At the r2SCAN+rVV10 level, HfSSe (P21/m) shows a heat of formation of -1.7 eV/atom.
At the GGA-PBEsol level, Ca2Sc2Si2O (I4/mmm, tetragonal) shows a heat of formation of -1.4 eV/atom.